Simulation summary

[DFT-PBE] (010)-oriented AlAuC2N4 surface (space group No. 12), 6.3 Å thin film: surface formation energy = -0.09 J/m2
[DFT-PBEsol] (0001)-oriented Te-I surface, 4.0 Å thin film: surface formation energy = 0.61 J/m2